Computed values

According to r²SCAN+rVV10, Ga/Ta co-substituted anatase TiO$_2$ with 4 Ga and 4 Ta on the Ti sublattice per 8 f.u. (lowest arrangement found, stress-free, space group P2/c, the ideal anatase cell's axes a ≤ b) (remark: not checked against measurements) has a lattice constant a of 3.817 Å, a lattice constant b of 3.817 Å, a lattice constant c of 9.912 Å, a volume per formula unit of 36.10 Å³ and a largest deviation of a cell angle from 90° of 0.1 degrees.

According to r²SCAN+rVV10, AlN (wurtzite), Zn content 8.33% and Hf content 8.33% of cation sites ((0001) film at +1% biaxial strain, one quasi-random Al40Zn4Hf4N48 cell) (remark: not checked against measurements) has a lattice constant a of 3.193 Å and a lattice constant c of 4.970 Å.

According to PBEsol, wurtzite GaN with Ca on 16.7% of the cation sites and Nb on 8.33% of the cation sites (stress-free, one quasi-random Ga36Ca8Nb4N48 cell) (remark: not checked against measurements) has a lattice constant a of 3.305 Å and a lattice constant c of 5.279 Å.

At the r2SCAN level, the polar Pca2₁ phase of HfO$_2$ with 9.38 cat.% Ce (stress-free, one quasi-random Hf29Ce3O64 cell) shows a lattice constant a of 5.278 Å, a lattice constant b of 5.072 Å and a lattice constant c of 5.106 Å.